crystal & symmetry & system & method & remark & result \\
\hline
Al3 Ni2 & #164 & Br interstitial defect (Br$_{\mathrm{i}}$), Br on the Ni site with the host atom pushed off it, p(Br$_{2}$) = 1 bar, assuming no compound formation & r²SCAN+rVV10 on rescaled r²SCAN geometries & not checked against measurements; the lowest interstitial has a host atom off its site, which may take a high barrier to reach & log₁₀ c$_{eq}$ (dissolved Br atoms per host atom, T = 100 °C) -47.5; log₁₀ c$_{eq}$ (dissolved Br atoms per host atom, T = 400 °C) -28.2; log₁₀ c$_{eq}$ (dissolved Br atoms per host atom, T = 800 °C) -19.2 \\
α-cristobalite SiO$_{2}$(101) surface with 4.9 single silanol groups per nm² & - & band of the antisymmetric Hf-Cl stretch of Cl bonded to Hf (one mode per cell) at the reacting site after the step Sn-O-H* + HfCl4 → Sn-O-HfCl3* + HCl (earlier: SnCl4 binds at O-H and loses Cl as HCl, then H2O replaces the grafted group's Cl with OH, releasing HCl (three times)), computational cell 1.6 nm² in area & PBEsol & the product may have lower forms & mean bond distance of the stretching bonds 2.389 angstrom \\
gas-phase ligand exchange ScCp2Cl + AlH3 → ScHCpCl + AlH2Cp & - & - & collision-limit rate theory on ωB97M-V//ωB97X-D3(BJ) & not checked against measurements; no saddle was found, and the real rate may be far lower; the pair may be trapped as a complex & upper-bound log₁₀[k$_{∞}$(100 °C)/(cm³ molec⁻¹ s⁻¹)] -25.7; upper-bound log₁₀[k$_{∞}$(200 °C)/(cm³ molec⁻¹ s⁻¹)] -21.8; upper-bound log₁₀[k$_{∞}$(300 °C)/(cm³ molec⁻¹ s⁻¹)] -19.2; upper-bound log₁₀[k$_{∞}$(400 °C)/(cm³ molec⁻¹ s⁻¹)] -17.4 \\
reaction Zr(CH3CH(CH2)CH3)CpCl2* → ZrCpCl2* + CH3CH(CH2)CH3* on Al-terminated D023-ZrAl3(110) & - & - & RPBE//rev-vdW-DF2 & this method puts whole depositions too far uphill & energy of reaction with all species adsorbed separately -1.25 eV \\
Ga dangling bond with two As and one O back-bond near the Al$_{2}$O$_{3}$/cation-terminated In$_{0.5}$Ga$_{0.5}$As(001) interface & - & 0.5 Å into the In0.5Ga0.5As from interface 2, the lower cation-terminated (001) face of In0.5Ga0.5As against Al2O3, total charge 0, reaction: Ga-H + NH3 → Ga-NH2 + H2 & HSE06 & one path at one site in one model; not checked against measurements & forward activation energy 1.52 eV; backward barrier 1.23 eV; reaction energy (negative = exothermic) 0.29 eV \\
SiH$_{4}$* → SiH$_{3}$* + H*, Co/Si-terminated CoSi(100), 3.2 Me-amd nm⁻² precoverage & - & 1.56 nm² cell, Me-amd: N,N'-dimethylacetamidinate & harmonic transition-state theory on rev-vdW-DF2 & this method missed its lab check on clean surfaces' barriers; the layer has a lower arrangement that the search missed & log10 γ (reaction probability per gas-phase collision with the surface, no blocking by the layer, 300 °C) 0.0 \\
silicon vacancy near the interface of HfO$_{2}$/SiO$_{2}$ on Si$_{0.75}$Ge$_{0.25}$(001) coherently strained to Si & - & depth 1.7 Å into Si$_{0.75}$Ge$_{0.25}$ from interface 1 (top Si$_{0.75}$Ge$_{0.25}$(001)/SiO$_{2}$ interface), bonded to 1 Ge and 3 Si & TASK & one site in one model; shallow levels aren't counted; a nearby site is lower; a lower state of another sort isn't counted; includes a wider rearrangement of the stack & stable charge state q at E$_{F}$ = E$_{V}$ (Si$_{0.75}$Ge$_{0.25}$) 0.00 e; most stable defect charge when the Fermi energy is at the bottom of the Si$_{0.75}$Ge$_{0.25}$ conduction band -2 e \\
Ru(dmbd) adsorbed on Ru/Si-terminated CsCl-type RuSi(110) precovered with 14.4 Si per nm² & - & 0.97 nm² cell, dmbd: 2,3-dimethylbutadiene & r²SCAN+rVV10//rev-vdW-DF2 & the same calculation in rev-vdW-DF2 missed its lab check on clean surfaces & formation energy, ΔE$_{form}$, using solid Ru, CH$_{4}$ gas and H$_{2}$ gas as references 4.28 eV; ΔΔE_ads vs. clean surface (positive = weaker binding) -1.20 eV \\